the study of adsorption in HSE06+D4 (starting from r2SCAN's structures) run on manganese oxide (Mn5O8) [#166], (0001) facet, slab: large finished: adsorption energy of H by HSE06+D4 = -0.20 eV
the study of adsorption in HSE06+D4 (starting from r2SCAN's structures) run on magnesium molybdenum nitride (Mg3MoN4) [#217], (100) facet, slab: large finished: adsorption energy of H by HSE06+D4 = -0.75 eV